{"compound": "bare TiN(100) surface versus an amorphous SiO2 surface with 4.1 OH per nm²", "system": "initial uptake of HfCl4 after the inhibitor butylphosphonic acid (100 Pa; a full layer wherever it stays), precursor gas at 10 Pa", "method": "transition-state theory on r2SCAN+rVV10 (no better than guessing on published processes)", "remark": "this method missed its lab check on sticking probabilities; first steps on ideal surfaces, not a film's selectivity; one patch of a glass that a learned potential made; the slab has a lower form; this approach missed its lab check on selectivity; uptake on SiO2 may be too high; uptake on TiN(100) may be too low", "log₁₀ of the uptake-rate ratio of TiN(100) to SiO2 at 150 °C": -61.0, "log₁₀ of the uptake-rate ratio of TiN(100) to SiO2 at 250 °C": -50.3, "log₁₀ of the uptake-rate ratio of TiN(100) to SiO2 at 350 °C": -43.0}